According to r2SCAN+U+rVV10, FeTeBr7 (P1) has an elastic constant (C44) of 6.6 GPa, an elastic constant (C55) of 6.7 GPa, an elastic constant (C66) of 7.9 GPa, an elastic constant (C14) of 0.3 GPa, an elastic constant (C15) of -0.8 GPa and an elastic constant (C16) of 1.0 GPa.
According to r²SCAN, ZrTiZn (P4/nmm) has a nearest neighbours (Zn–Zn) of 2.61 Å, a nearest neighbours (Ti–Ti) of 2.88 Å and a nearest neighbours (Zr–Zn) of 2.96 Å.